At the r²SCAN level, orthorhombic RhPtGa (space group Pnma) (remark: metallic, and in good metals electrons carry most of the heat) shows a bulk-to-shear modulus ratio of 2.98, a longitudinal elastic wave velocity (v<sub>l</sub>) of 4.73 km/s, a S-wave velocity V<sub>S</sub> of 2.28 km/s, a v<sub>m</sub> of 2.56 km/s, a Debye temperature θ<sub>D</sub> of 314 K and a theoretical minimum κ<sub>L</sub> of 0.88 W/(m K). According to r²SCAN, rhombohedral Ba<sub>3</sub>DyRhO<sub>6</sub> (space group R-3c) (remark: 4f levels left out) has a computed bandgap energy of 2.50 eV. At the r²SCAN level, monoclinic La<sub>6</sub>Pt<sub>2</sub>N (space group P2<sub>1</sub>/c) shows a ⟨q<sub>Bader</sub>⟩(La) of 1.06 e, a ⟨q<sub>Bader</sub>⟩(Pt) of -2.22 e and a ⟨q<sub>Bader</sub>⟩(N) of -1.80 e. At the r²SCAN level, monoclinic Ca<sub>2</sub>TaNbN<sub>4</sub> (space group P2/m) shows an elastic constant C<sub>44</sub> of 149 GPa, an elastic constant C<sub>55</sub> of 148 GPa, an elastic constant C<sub>66</sub> of 161 GPa, an elastic constant C<sub>15</sub> of -20.7 GPa, an elastic constant C<sub>25</sub> of 22.0 GPa and an elastic constant C<sub>35</sub> of 0.2 GPa. According to r2SCAN+rVV10, tetragonal Cs<sub>2</sub>CdBr<sub>2</sub>F<sub>2</sub> (space group I4/mmm) has a cesium 5p occupation number per atom of 6.0, a DOS-weighted average of E − E<sub>VBM</sub> over occupied Cs 5p states of -5.70 eV, a cadmium 4d occupation number per atom of 10, a DOS-weighted average of E − E<sub>VBM</sub> over occupied Cd 4d states of -6.36 eV, a bromine 4p occupation number per atom of 5.7 and a DOS-weighted average of E − E<sub>VBM</sub> over occupied Br 4p states of -0.58 eV. At the r²SCAN level, V4SnGeN2 (space group P-6m2) shows a plasma frequency of 3.29 eV, an RMS Fermi velocity of 2.70 ×10⁵ m/s, a figure of merit ρ<sub>0λ</sub> of 15.8 ×10⁻¹⁶ Ω m², a smallest intraband plasma frequency of 1.93 eV, an ω<sub>p</sub>,max of 3.79 eV and a ρλ product along the best axis of 12.0 ×10⁻¹⁶ Ω m². At the r²SCAN level, orthorhombic Mg<sub>2</sub>Cu<sub>5</sub>Ga<sub>4</sub> (space group Fmmm) shows a V<sub>zz</sub>(Mg) of 1.70 ×10²¹ V/m², a Mg-site field-gradient asymmetry parameter of 0.23, a magnitude of the Mg quadrupole coupling constant of 8.19 MHz, a highest Mg NQR frequency of 2.43 MHz, a V<sub>zz</sub>(Ga) of -8.44 ×10²¹ V/m² and a Ga-site field-gradient asymmetry parameter of 0.31. At the r2SCAN+rVV10 level, BaZnOTe (space group P3m1) shows a V<sub>zz</sub>(Te) of -16.2 ×10²¹ V/m² and a Te-site field-gradient asymmetry parameter of 0.00.